Simulation summary

Calculations on ZrAl2 (Cmmm, no. 65) with r2SCAN meta-GGA yield an rms Fermi velocity of 5.77 10⁵ m/s, a plasma frequency along the a axis of 3.64 eV, an ω_p (E ∥ b) of 4.22 eV and a plasma frequency for light polarized along c of 3.19 eV.
Calculations on the SnB2O3F2 (10-11) surface (P31m, no. 157) with r2SCAN meta-GGA yield a γ_surf of 0.63 J/m^2.
With r2SCAN+rVV10, we obtain for Bi2TeS5 (P21/m) a V/N of 28.2 Å^3/atom.
With the study of a defect (r2SCAN, against HSE06's band edges), we obtain for a Sn-on-Te substitution in CuZn2GaTe4 (I-42m, no. 121) an energy of formation of the defect with the Fermi energy at the gap centre, in the growth limit that favours it of 1.81 eV.